Computed values

| compound | case | method | result |
|---|---|---|---|
| 4H-SiC | B substitutional on C (B_C), 4H polytype, quasicubic carbon site, -1 charge state | HSE06 | minimum principal value of the onsite force-constant tensor Φii of the boron atom 27.4 eV/Å²; on-site force constant of B along the intermediate principal axis 27.7 eV/Å²; largest eigenvalue of the on-site force-constant matrix of B 27.7 eV/Å² |
| zinc- and titanium-codoped wurtzite Al₀.₆₇Sc₀.₃₃N, with 4.17% and 4.17% of cation sites occupied, respectively | stress-free, Al₂₈Sc₁₆Ti₂Zn₂N₄₈ SQS supercell, one configuration | LDA | stiffened longitudinal acoustic velocity along c 8.13 km s⁻¹ |